Calculated properties

| Crystal | Theory | Remark | Nearest-neighbor F distance at the saddle point of the minimum-barrier hop [Å] | Transition-state height above the clean surface's topmost atom, for the lowest-barrier hop [Å] | Adatom spin moment magnitude (Hirshfeld) at the lowest-barrier hopping saddle point [μB] |
|---|---|---|---|---|---|
| single Co_ad on Si(111) with all top-layer Si atoms singly F-terminated | r2SCAN+rVV10 | may depend on the cell and k-mesh; an idealized termination | 2.06 | -0.11 | 1.82 |